Calculated properties

formula  space group  method  energy separation between the two highest valence bands [eV]
WLa2O6  P2/c  r2SCAN meta-GGA  0.00
ordered Ca3Sb1.5P0.5  P21/c  r²SCAN+rVV10  0.04
ordered CuGa0.5Al0.5S2  I-4  r2SCAN meta-GGA  0.09
K3La2PmTe6  C2/m  r²SCAN+rVV10  0.00
Na3SiS3  P21/c  r2SCAN meta-GGA  0.10
monoclinic CdSiO3  -  r2SCAN meta-GGA  0.00
C11H18BNO5  P21  r²SCAN+rVV10  0.00
Ba3Sb2O6  P-1  r2SCAN meta-GGA  0.19